Calculated properties

MoNTi in I4_1md, (1 1 0) surface plane, 7.4 Å film by r2SCAN => surface energy 2.88 J/m2
HfZrO4 in P21, (100) surface, 10.1 Å film by PBEsol => ionization energy 7.10 eV
MoTe4W in P-6m2, Fe on the Mo site (Fe_Mo), 1 in 4 by MACE-MPA-0 (machine-learned potential) (remark: doubtful: it includes the strain energy of another functional's geometry) => substitution energy 1.43 eV
SeTi in Pnma, (0 0 1) surface plane, 9.4 Å film by PET-MAD-S 1.6 (machine-learned potential) => surface energy 0.96 J/m2
HfN2Zr in P4/mmm, (1 1 0) surface plane, 4.6 Å film by PBE => work function 2.83 eV
SnSi7C8 in Pm, neutral Si vacancy (site 4 of 7), 32-atom cell by HSE06 (remark: doubtful: the moment doesn't fit the electron count, so bands are partly filled on this k-mesh) => calculated widest gap near the Fermi level 0.299 eV, calculated gap between filled and empty levels 0.000 eV, net spin moment of the cell 1.49 μB, largest spin moment on one atom 0.379 μB
ScVGe4 in F222 by SevenNet-0 (machine-learned potential) => formation energy -0.34 eV/atom
dhcp Ag, (0001) surface plane, 11.7 Å film by PET-OMat-S (machine-learned potential) => surface energy 0.69 J/m2; vs observed: Ag (Fm-3m): mean surface energy = 1.14 J/m²